Simulation summary

Crystal; Space group; Case; Functional; Remark; Ionisation energy [eV]
(0 1 0) Mg₃TeSe₂ surface; Cc, no. 9; -; r2SCAN+rVV10; -; 6.35
(10-14) MgB₂N₂ surface; R-3m, no. 166; -; DFT-r2SCAN; -; 2.30
KBeAs; P63/mmc; (11-24) surface; r2SCAN+rVV10; -; 3.69
Cu2Ta4O11; C2/c; (10-1) surface; r2SCAN+U; -; 6.18
(11-20) Cs₄Zn₇Sn₆Sb₁₀ surface; R3c, no. 161; -; DFT-r2SCAN; -; 3.86
V₅S₈ (pentavanadium octasulfide); C2/m, no. 12; (1 1 -1) slab; DFT-r2SCAN; -; 5.52
(1 3 0) orthorhombic digallium triselenide surface; -; -; r2SCAN+rVV10; -; 6.27
(0 0 1) Ag₂CdSiS₄ surface; I-42m, no. 121; -; DFT-r2SCAN; -; 5.22
(0001) SmBiO₃ surface; R-3, no. 148; -; DFT-r2SCAN; 4f levels left out; 4.04
(1 1 1) Th₃PoO₈ surface; Pm-3m, no. 221; -; DFT-r2SCAN; -; 5.89
(0 1 -1) Rb₄SnO₄ surface; P-1, no. 2; -; DFT-r2SCAN; -; 3.16
Cs2PtIr2Te6; P-31m; (0001) surface; r2SCAN+rVV10; -; 1.34